amorphous Si3N4 with areal densities of 4.3 × 10¹⁴ NH2/cm² and 4.3 × 10¹⁴ NH/cm², surface N atom (bonded to 3 Si, and to W of the adsorbate; 1.5 Å below the adsorbate-free surface's top heavy atom) beside intact adsorbed WF6, adsorbed at an areal density of 0.86/nm²
functional: r2SCAN on r2SCAN+rVV10 geometries
remark: one small patch, and a learned potential made the glass; the surface is metastable, as it has a lower form; partly dissociated, with a bond stretched by over 18%
atoms-in-molecules (AIM) charge on N in the ground state: -2.07 e
final-state Bader charge of N, including the core-hole charge: -1.64 e

*CHCH(CH)O + *O → *CHCH(C)O + *OH on Ir(211)
functional: r2SCAN+rVV10//rev-vdW-DF2
remark: not checked against measurements
energy of reaction with all species adsorbed separately: 0.18 eV

clean TiN(100), reaction [C4H9N]H* + Ru(EtCp)2 → [C4H9N]Ru(EtCp)* + EtCpH (Ru(EtCp)2 = bis(ethylcyclopentadienyl)ruthenium) at a full inhibitor layer of butylamine (bound by BuNH2 → C4H10N* + ½ H2; 5.6 per nm²), in-plane cell area 1.78 nm², pressure of the gas 10 Pa
functional: transition-state theory on optB88-vdW//r2SCAN+rVV10
remark: not checked against measurements; a structure isn't fully relaxed; from a constrained structure, not a true saddle; its electronic state is in doubt; with estimated vibrations
log10 of the surface reaction rate constant relative to the adsorbed state, k in s⁻¹, T = 250 °C: -57.0

elementary step acac* + O* → CH3C(O)CHC(CH2)O* + OH* on the (321) surface of molybdenum, acac: acetylacetonate
functional: harmonic transition-state theory on r2SCAN+rVV10//rev-vdW-DF2
remark: the same calculation in rev-vdW-DF2 missed its lab check on barriers
common logarithm of the rate constant of the forward reaction in s⁻¹ per site, at 200 °C and unit coverages: -0.5
common logarithm of the rate constant of the forward reaction in s⁻¹ per site, at 300 °C and unit coverages: 1.9
common logarithm of the rate constant of the forward reaction in s⁻¹ per site, at 400 °C and unit coverages: 3.6
log10(k_rev/s⁻¹) at 300 °C, per site at unit coverages: 2.5

rutile TiO2 codoped with 2 Sc_Ti and 2 Sb_Ti per 8 f.u., lowest in energy of the arrangements tried, relaxed to σij = 0, C2/m space group
functional: r2SCAN+rVV10
remark: not checked against measurements
ECoN(Sc): 6
maximum displacement d_max of Sc from its ideal site: 0.00 angstrom
average Sb–ligand bond length: 1.987 angstrom
shortest Sb–ligand distance: 1.959 angstrom
ECoN(Sb): 6
maximum displacement d_max of Sb from its ideal site: 0.06 angstrom

diffusion of the Si self-interstitial along the (211) twin boundary in C11b WSi2
functional: r2SCAN meta-GGA
remark: not checked against measurements
Em along [1-20]: 0.97 eV
Em along [21-5]: 0.97 eV
lowest activation energy for migration along the boundary minus that in the bulk: 0.53 eV
migration barrier in the easiest direction minus the bulk's, plus the segregation energy: -3.97 eV

single In atom on S-deficient freestanding monolayer 1H-MoS2, one S atom removed from the top surface, relaxed adsorption configuration, approached from below
functional: r2SCAN+rVV10
remark: this method missed its lab check
out-of-plane position relative to the sheet centre plane: -3.71 angstrom

reaction Ru(CH3NC(CH3)NCH2)(Me-amd)(CO)2* → Ru(Me-amd)(CO)2* + CH3NC(CH3)NCH2* on Ru/Si-terminated CsCl-type RuSi(110), Me-amd: N,N'-dimethylacetamidinate
functional: harmonic transition-state theory on optB88-vdW//rev-vdW-DF2
remark: the same calculation in rev-vdW-DF2 missed its lab check on barriers
base-10 logarithm of the forward reaction rate constant in s⁻¹ at 200 °C: 3.7
base-10 logarithm of the forward reaction rate constant in s⁻¹ at 300 °C: 5.5
base-10 logarithm of the forward reaction rate constant in s⁻¹ at 400 °C: 6.8
log10(k_rev/s⁻¹) at 300 °C, per site at unit coverages: -2.2

SiMe3(OEt) adsorbed on bare monoclinic WO3(001), molecular adsorption, coverage 0.92 nm⁻²
functional: r2SCAN+rVV10
remark: at best metastable, as a reacted form is lower in r2SCAN+rVV10
min. d(H–W), adsorbate H to surface W: 2.61 angstrom
largest change in Si-C bond length on adsorption: 0.011 angstrom

amorphous SiO2 with 4.1 OH per nm², band of the antisymmetric Si-O stretch of O bonded to two Si (one mode per cell) at the reacting site after the step O-H* + SiHCl3 → O-SiHCl2* + HCl, 1.5 nm² cell
functional: r2SCAN+rVV10
remark: such values missed their lab check in r2SCAN+rVV10; one small patch, and a learned potential made the glass; the product may have lower forms
harmonic frequency ω: 1146 cm^-1
harmonic band position after H → D exchange: 1143 cm^-1

CoSi2, B step (close-packed, with a triangular microfacet) on the (111) surface, fluorite structure, unreconstructed, terrace ending in a whole Si-Co-Si layer, one layer high, from the vicinal (553) surface with terraces 14.1 Å wide, lowest-energy edge termination in PBEsol at midway chemical potentials, whose least coordinated atom is Co with 6 neighbours, stoichiometric
functional: GGA-PBEsol
remark: the same calculation in r2SCAN+rVV10 missed its lab check
step formation energy E_step per unit cell along the step: 649 meV
step energy per unit length: 172.8 meV/Å

otherwise H-covered Ge(001)-2×1, strained by −3.0% in its plane, reaction Cl* + H* → HCl(g) (recombinative desorption; both atoms leave one Ge atom) with both atoms from the first of two neighbouring top atoms that aren't dimerised (GeH-Cl and GeH-H), 2.41 nm² cell
functional: RPBE//r2SCAN+rVV10
remark: not checked against measurements
reaction energy including product desorption: 0.74 eV
reaction energy, final state = products on the surface before desorption: 0.77 eV
E_des of the gaseous product: -0.03 eV

clean alpha-Al2O3 (0001), ordered monolayer of the thiol C12H10S (R-SH → RS* + H*, R = biphenyl-4-yl, H* on a surface anion), areal density 3.41 nm⁻², 2-molecule supercell
functional: r2SCAN+rVV10 on rev-vdW-DF2 geometries
remark: not checked against measurements
reaction energy per molecule relative to the uncoated surface and gas-phase molecules (negative = favorable): -2.08 eV

3-cation-layer free-standing (11-20) slab of hexagonal wurtzite AlN (P63mc), bare surfaces
functional: r2SCAN+rVV10
remark: not checked against measurements
ratio of mid-film to bulk polar displacement along the bulk polar direction: 109 %
magnitude of the in-plane cation off-centering relative to the anions at the slab center: 0.638 angstrom
mid-film cation–anion polar displacement (out-of-plane magnitude): 0.000 angstrom

(2×1) reconstruction of clean Si(001), band of the wag of SiH2 bonded to Cl and Si (one mode per cell) at the reacting site after the step SiH3Cl(g) → SiH2Cl* + H* (at the two atoms of one dimer (bare Si and bare Si)), 2.4 nm² surface cell
functional: r2SCAN+rVV10
remark: the product may have lower forms
harmonic frequency ω: 788 cm^-1
harmonic band position after H → D exchange: 596 cm^-1

amorphous mixed oxide of indium, gallium and zinc in the atomic proportions 2:2:1, O atom (neighbours Ga at 1.82 Å (which has 4 O), In at 2.11 Å (5 O), In at 2.27 Å (6 O); 2.36 Å from the defect) at interstitial H (charge -1; as H on metal; nearest metals In at 2.0 Å, Ga at 2.1 Å, In at 2.2 Å, Ga at 2.6 Å and Ga at 3.0 Å)
functional: r2SCAN ΔSCF
remark: not checked against measurements; a learned potential made the glass; usually not the lowest form at this charge; without the cell's charged background, about 0.2 eV higher per unit of positive charge
O 1s chemical shift in binding energy, referenced to the average of all O sites in the defect-free film: -0.40 eV

gaseous nacnac⁻, singlet, anion of: the neutral radical of the N,N'-dimethyl-2,4-pentanediiminato ligand
functional: ωB97X-D3(BJ)
zero point energy (ZPE): 5.170 eV

gas-phase reaction HfCl4(OMe2) → HfCl4 + Me2O
functional: PBE0-D3(BJ)
remark: not checked against measurements
bond dissociation enthalpy, ΔH_298: 64.6 kJ mol⁻¹
reaction entropy at 298 K and 1 bar: 149 J/(mol K)

amorphous HfAl2O5 network, reaction Hf-O + H2O → Hf-OH + H-O of one molecule with one Hf-O bond, at one 2.07 Å bond picked for a low transition state, with the attacked Hf bonded to 7 O, and the leaving O to 2 Al and 1 Hf at angles of 103° and 104° to the bond, in the product
functional: r2SCAN+rVV10
remark: a learned potential made the glass; other bonds change too; the attacked bond doesn't fully break
distance of the departing oxygen atom from the attacked hafnium atom: 2.10 angstrom
Hf(attacked)–O(molecule) distance: 1.97 angstrom
distance between the attacking molecule's oxygen and the transferring hydrogen: 2.86 angstrom
internuclear distance r from the migrating H to the leaving-group O: 0.99 angstrom

Si (Fd-3m) with Te on 3.12% of the Si sites (1.5×10²¹ cm⁻³), periodic array of neutral dopants, at the undoped r2SCAN lattice, no spin-orbit coupling
functional: LAK on r2SCAN geometries
remark: not checked against measurements
unfolded-band spectral weight at kF: 61 %
Te-projected weight of the band at EF: 15 %
host band weight on the substitution site before doping (at the Fermi surface): 3.1 %

aqueous conversion of [NbF4(OH)(H2O)] (octahedral, singlet) to [NbF4(OH)(H2O)2] (pentagonal bipyramidal, singlet), liquid water as the balancing species
functional: ωB97M-V/SMD//B3LYP-D4 with 12 explicit outer waters and a learned potential's vibrations
remark: not checked against measurements; unsure by about 10 kJ/mol; a species often fell apart among outer waters
standard Gibbs free energy change at 25 °C: 4.0 kJ mol⁻¹

bixbyite indium oxide, Sc substitutional on In (ScIn), 6-fold O-coordinated In site, mean distance 2.19 Å, total magnetic moment 1 μB for q = +1 and 0 μB for q = 0
functional: HISS
generalised configuration coordinate offset ΔQ between the +1 and 0 charge states: 3.19 amu^½ Å
ΔR_max between charge states +1 and 0: 0.26 angstrom

gas-phase reaction CH3CHCHCCH → CH2CHCHCCH + H
functional: optB88-vdW//PBE0-D3(BJ)
enthalpy of reaction at 298 K: 332.0 kJ mol⁻¹

amorphous mixed oxide of indium, gallium and zinc in the atomic proportions 1:3:2, O atom (neighbours Ga at 1.89 Å (which has 4 O), Ga at 1.90 Å (4 O), Zn at 2.26 Å (5 O), In at 2.37 Å (4 O); 2.73 Å from the defect) at an O vacancy (charge +1; the missing O was bonded to 1 In and 2 Ga; nearest metals In at 2.1 Å, Ga at 2.1 Å, Ga at 2.8 Å, Ga at 3.2 Å and Ga at 3.3 Å)
functional: r2SCAN meta-GGA
remark: not checked against measurements; a learned potential made the glass; it may ionize in a larger cell; this form is never the stable one in HSE06
one-third of the trace of the ¹⁷O hyperfine tensor: -147 MHz
¹⁷O hyperfine coupling Axx (smallest-magnitude principal value): -136 MHz
intermediate-magnitude ¹⁷O A-tensor principal component: -136 MHz
largest-magnitude principal component of the oxygen-17 hyperfine interaction: -169 MHz